Computed values

We ran PBEsol on HSE06 bands + SOC on cubic zinc(II) sulfide and found that its directionally averaged electron mobility at 300 K is 460.3 cm² V⁻¹ s⁻¹, its μ$_{n}$ (∥ stress, 300 K) is 460.3 cm² V⁻¹ s⁻¹, its μ$_{n}$ (⊥ stress, avg., 300 K) is 460.3 cm² V⁻¹ s⁻¹, its μ$_{p}$ at 300 K (isotropic average) is 47.96 cm² V⁻¹ s⁻¹, its 300 K mobility of holes in the loading direction is 47.96 cm² V⁻¹ s⁻¹ and its mean transverse hole mobility μ$_{h}$ (⊥ loading axis, T = 300 K) is 47.96 cm² V⁻¹ s⁻¹. Experiment gives it an electron mobility of 165 cm²/(V s) (cubic, -43m, 300 K, undoped) and a hole mobility of 0.001 m²/(V s), or 10 cm²/(V s) (cubic, 298 K).